Computed values

Crystal & Space group & Method & Atomic volume [Å³/atom] \\
\hline
NaTaN₂ & R3̄m, #166 & PET-OMat-S+D3(BJ) (machine-learned potential) & 11.8 \\